(0 0 1)-oriented intermetallic TiV₃ surface (No. 63), 6.3 Å thin film / MVS / density of states within about 0.2 eV of the Fermi energy 1.296 states/eV per atom
(0 0 1)-oriented intermetallic TaAl surface (No. 141), 10.7 Å thin film / DFT-HSE06 / density of states within about 0.2 eV of the Fermi energy 0.425 states/eV per atom
molybdenum gallium carbide Mo₂GaC (No. 160), (112̄0) surface, 4.5 Å thin film / DFT-r2SCAN / density of states within about 0.2 eV of the Fermi energy 0.599 states/eV per atom
GaAlAs2 (P-3m1), (11-20) surface, 5.6 Å film / DFT-r2SCAN (remark: doubtful: the cell's symmetry or starting geometry may have kept it from a lower structure) / density of states within about 0.2 eV of the Fermi energy 0.453 states/eV per atom
(101̄0)-oriented intermetallic Sc₄PdNi₂Zn surface (No. 166), 5.2 Å thin film / DFT-PBEsol / density of states within about 0.2 eV of the Fermi energy 0.901 states/eV per atom
Sr3Cr2O8 (C2), (100) surface, 12.9 Å film / SOGGA / density of states within about 0.2 eV of the Fermi energy 0.569 states/eV per atom / spin polarization near EF 99.86 % / maximum atom-resolved spin moment 1.185 μ_B
YRhNiB2C (I-4m2) / DFT-PBEsol / density of states within about 0.2 eV of the Fermi energy 0.205 states/eV per atom / Hill shear modulus 84.06 GPa / Hill Young's modulus EH 223.0 GPa / elastic tensor component C11 319.3 GPa / elastic tensor component C12 162.8 GPa / elastic tensor component C13 154.4 GPa
Hf3Cr2N5 (I4/mmm), (110) surface, 8.8 Å film / DFT-r2SCAN / density of states within about 0.2 eV of the Fermi energy 0.184 states/eV per atom / maximum atom-resolved spin moment 3.208 μ_B
intermetallic TiTa₂W₂Mo₄ (No. 12) / HISS / density of states within about 0.2 eV of the Fermi energy 0.493 states/eV per atom
cobalt (Co), (0001)-oriented slab, ca. 10 Å thick, outermost cobalt exchanged for iridium / PBEsol+SOC / density of states within about 0.2 eV of the Fermi energy 1.086 states/eV per atom / maximum atom-resolved spin moment 1.641 μ_B / largest single-atom μ_orb (magnitude) 0.070 μ_B
LaPdNiSb2 (P4/nmm), (100) surface, 6.8 Å film / r2SCAN+rVV10 (remark: doubtful) / density of states within about 0.2 eV of the Fermi energy 0.499 states/eV per atom
Pt2Pd3Cu (P4/mmm) / DFT-PBEsol / density of states within about 0.2 eV of the Fermi energy 1.548 states/eV per atom / Hill shear modulus 66.38 GPa / Hill Young's modulus EH 181.3 GPa / elastic tensor component C11 345.3 GPa / elastic tensor component C12 142.8 GPa / elastic tensor component C13 199.9 GPa
rhodium zinc antimonide RhZnSb (No. 216), (1 1 0) surface, 4.3 Å thin film / DFT-HSE06 (remark: doubtful) / density of states within about 0.2 eV of the Fermi energy 0.601 states/eV per atom
InSbTe4 (C2/m) / mBEEF / density of states within about 0.2 eV of the Fermi energy 0.548 states/eV per atom
(0 0 1)-oriented Ti₃SiC surface (No. 62), 5.9 Å thin film / HISS / density of states within about 0.2 eV of the Fermi energy 0.614 states/eV per atom
(0 1 0)-oriented MgZr₃Pt₂PdAl₂ surface (No. 38), 18.6 Å thin film / DFT (LDA) / density of states within about 0.2 eV of the Fermi energy 0.722 states/eV per atom
(0 0 1)-oriented intermetallic Au₂Cu surface (No. 139), 16.5 Å thin film / r2SCAN+SOC / density of states within about 0.2 eV of the Fermi energy 0.273 states/eV per atom
intermetallic VCo₄Al₅ (No. 123) / DFT-HSE06 / density of states within about 0.2 eV of the Fermi energy 0.257 states/eV per atom
CuZnAs (P-3m1), (0001) surface, 7.2 Å film / WC / density of states within about 0.2 eV of the Fermi energy 0.434 states/eV per atom
(0 0 1)-oriented intermetallic ScZnIn₂ surface (No. 63), 7.4 Å thin film / mBEEF (remark: doubtful) / density of states within about 0.2 eV of the Fermi energy 0.630 states/eV per atom
niobium telluride Nb₂Te (No. 129) / r2SCAN+D3(BJ)-ATM / density of states within about 0.2 eV of the Fermi energy 0.699 states/eV per atom
Ba2Pt6SiAs (R-3m), (11-20) surface, 13.4 Å film / HISS / density of states within about 0.2 eV of the Fermi energy 0.116 states/eV per atom
(1 1 0)-oriented intermetallic CaPb surface (No. 123), 12.6 Å thin film / DFT-PBEsol (remark: doubtful) / density of states within about 0.2 eV of the Fermi energy 0.623 states/eV per atom
(112̄0)-oriented intermetallic FeCo₅Pd₂ surface (No. 156), 3.8 Å thin film / DFT-r2SCAN / density of states within about 0.2 eV of the Fermi energy 0.839 states/eV per atom / spin polarization near EF -61.53 % / maximum atom-resolved spin moment 3.277 μ_B